DFT results

CsTaSeS2 (space group Cmc21)
functional: r2SCAN+rVV10
density: 5.34 g/cc
formation energy with respect to competing phases: 3 meV per atom
atomization energy per atom: 4.90 eV per atom

TlH3Br4 (space group R-3c)
functional: DFT-HSE06
theoretical minimum direct band gap: 4.64 eV

Y2MgO4 (space group P4/mmm)
functional: DFT-r2SCAN
formation energy: -3.3 eV per atom

tetragonal Co2FeLu3C3 (space group P-4m2, no. 115)
functional: DFT-r2SCAN
net magnetization: 0.0 μB per atom

Mn2IrO6 (space group P42/mnm)
functional: r2SCAN+U
density: 7.37 g/cc
formation energy with respect to competing phases: 6 meV per atom
DOS(EF): 0.15 per eV per atom

cubic SiI4 (space group Pa-3, no. 205)
functional: DFT-r2SCAN
shear modulus: 3 GPa
elastic modulus (E): 6 GPa

orthorhombic W3C2 (space group Pnma, no. 62)
functional: DFT-r2SCAN
formation energy: 0.1 eV per atom

RuV2O7 (space group C2/c)
functional: r2SCAN+rVV10
volume: 10 Å3/atom

FeRuP (space group Pnma)
functional: DFT-r2SCAN
volume: 13 Å3/atom

orthorhombic FeBiCaO4 (space group Pca2_1, no. 29)
functional: r2SCAN+U
formation energy: -2.0 eV per atom

trigonal Rh2Ga3FeCu4O11 (space group P3m1, no. 156)
functional: r2SCAN+U
energy gain of the lowest magnetic state found (collinear or noncollinear) over the trial's own order: 23.4 meV per magnetic atom
stabilisation energy of non-collinear magnetic order at fixed crystal structure: 27.9 meV per magnetic atom
relative spin angle θ for the closest neighbors that are not collinear: 120 degrees
noncollinear stabilization energy relative to the most stable collinear configuration: 23.4 meV per magnetic atom
energy gain of noncoplanar order over the lowest coplanar or collinear state: 0.0 meV per magnetic atom
μ₀M (noncollinearity allowed): 0.00 T

orthorhombic HfBiYO5 (space group Pbca, no. 61)
functional: r2SCAN+rVV10
formation energy: -3.1 eV per atom

orthorhombic Cr2GeN (space group Cmcm, no. 63), (112)-oriented surface
functional: DFT-r2SCAN
work function Φ: 4.2 eV

orthorhombic PdCoCrSrP3 (space group Pnnm, no. 58)
functional: DFT-r2SCAN
density: 5.36 g/cc
formation energy with respect to competing phases: 179 meV per atom
atomization energy per atom: 4.09 eV per atom
DOS(EF): 0.33 per eV per atom

alpha-Mg2P2O7 (space group P2_1/c, no. 14)
functional: DFT-r2SCAN
K0: 119 GPa

Sr3SnOS4 (space group Cmc21)
functional: DFT-r2SCAN
net magnetization: 0.0 μB per atom

Ga4SnSb2Te (space group I-42m)
functional: r2SCAN+rVV10
shear modulus: 30 GPa
elastic modulus (E): 76 GPa

ZrNb2O7 (space group Pnna)
functional: r2SCAN+rVV10
net magnetization: 0.0 μB per atom

orthorhombic Y3BaSi2 (space group Pbcm, no. 57)
functional: DFT-r2SCAN
remark: the magnetic order is undecided
net magnetization: 0.0 μB per atom

rhombohedral AuGeNbO5 (space group R-3m, no. 166)
functional: DFT-r2SCAN
net magnetization: 0.0 μB per atom

monoclinic CrMnBaO6 (space group P2_1/c, no. 14)
functional: r2SCAN+U
formation energy: -2.2 eV per atom

orthorhombic Sn2MgY3 (space group Pnma, no. 62)
functional: DFT-r2SCAN
remark: the magnetic order is undecided
net magnetization: 0.1 μB per atom

monoclinic Mn2O3 (space group C2/c, no. 15)
functional: r2SCAN+U
shear modulus: 75 GPa
elastic modulus (E): 196 GPa

Fe2IrB2 (space group P4/mbm)
functional: DFT-r2SCAN
K0: 233 GPa